ScCu4In [F-43m, #216], uniaxially strained by +0.8% along [001]; DFT (PBEsol); computed band-gap energy: 0.0 eV
CdVO3 [Cmcm, #63]; DFT (r2SCAN); density: 4.345 g cm⁻³; average nearest-neighbor distance: 1.862 angstrom; lattice constant a: 5.520 angstrom; cell parameter along the b axis: 11.04 angstrom; c-axis lattice parameter: 5.304 angstrom; average of the 5 shortest interatomic distances from the Cd site: 2.246 angstrom
V2AgCu [P4mm]; SOGGA11; electronic density of states near the Fermi level (within about 0.2 eV): 1.211 states/eV per atom; Fermi velocity averaged over the Fermi surface: 2.426 10⁵ m/s; free-carrier plasma energy averaged over all directions: 4.214 eV; in-plane Drude plasma frequency: 4.484 eV; intraband plasma energy for polarisation parallel to the c axis: 3.614 eV; bulk resistivity × MFP, directional mean: 8.268 10⁻¹⁶ Ω m²
MnNi5 [P4/mmm, #123]; DFT (PBEsol) (remark: not the ground state); net spin moment: 0.5 Bohr magnetons per atom
PtRhB2 [I-4m2, #119], 4.5 GPa; DFT (PBEsol); computed band-gap energy: 0.0 eV
Al6PAs3Sb2 [P3m1, #156]; DFT (PBEsol); average electron effective mass: 0.15 m₀
LiNaGeF6 [P312, #149]; hybrid DFT (HSE06); computed minimum direct band gap: 8.947 eV
SrP [C2/m]; hybrid DFT (HSE06); electronic density of states near the Fermi level (within about 0.4 eV): 0.365 states/eV per atom
Ga3P2As [P3m1, #156], ε_biax = -0.75% in the (0001) plane; PET-OMAD-S (machine-learned potential); cell volume per atom: 21 Å³/atom
CuBaF3 [Pm-3m]; PET-MAD-S 1.6 (machine-learned potential); bulk modulus: 74 GPa
TaZrSi [Fmmm]; PET-OMAD-S (machine-learned potential) (remark: without LO-TO splitting); ω_max(Γ): 386 cm⁻¹
BaGaAlSe4 [P4/nbm, #125], ε_biax = -0.75% in the (001) plane; rev-vdW-DF2; computed band-gap energy: 1.7 eV
PbSi5C6 [Pmm2, #25]; GFN1-xTB (tight binding) (remark: without LO-TO splitting); ω_max(Γ): 839 cm⁻¹
NbCuIn2 [P4/mmm, #123]; hybrid DFT (HSE06); Debye temperature ΘD from the average sound velocity: 342.4 K
Hf2GeS4Se2 [Cm, #8], using the Hf2ZrS4Se2 cell parameters; rVV10 (remark: without LO-TO splitting); ω_max(Γ): 337 cm⁻¹
Ir3Se8 [R-3, #148]; DFT (r2SCAN); bulk modulus: 97 GPa